GGA-PBEsol run on C3HfMoV in P-3m1, No. 164 finished: frequency of the lowest Γ-point optical mode (negative values denote imaginary frequencies) = 86.38 cm^-1
r²SCAN+D3(BJ) run on GeTe2 in P21/c, No. 14, at 1.5 GPa finished: frequency of the lowest Γ-point optical mode (negative values denote imaginary frequencies) = 30.55 cm^-1
GGA-PBEsol run on GaIr2Mn in P4/mmm, No. 123 finished: frequency of the lowest Γ-point optical mode (negative values denote imaginary frequencies) = 100.2 cm^-1
GGA-PBEsol run on NaO2Sc in P63/mmc, No. 194 finished: frequency of the lowest Γ-point optical mode (negative values denote imaginary frequencies) = 69.05 cm^-1, mean high-frequency relative permittivity = 3.844, polarization-averaged long-wavelength refractive index = 1.961, refractive index difference ne − no = -0.287
r²SCAN run on Hg3SeTe2 in P63mc, No. 186 finished: frequency of the lowest Γ-point optical mode (negative values denote imaginary frequencies) = 14.06 cm^-1
r²SCAN run on CdCsSb in P4/nmm, No. 129, on the lattice of CsCdAs finished: frequency of the lowest Γ-point optical mode (negative values denote imaginary frequencies) = 33.38 cm^-1
SevenNet-l3i5 (machine-learned potential) run on Cr2Ta2C3 in C2/m, +3% biaxial strain in the (010) plane, other dimensions held finished: frequency of the lowest Γ-point optical mode (negative values denote imaginary frequencies) = 80.75 cm^-1
r²SCAN+D3(BJ) run on Ca3MgO4 in Cmmm, No. 65, +1.6% uniaxial strain along [001] finished: frequency of the lowest Γ-point optical mode (negative values denote imaginary frequencies) = 121.5 cm^-1, mean high-frequency relative permittivity = 3.479, polarization-averaged long-wavelength refractive index = 1.865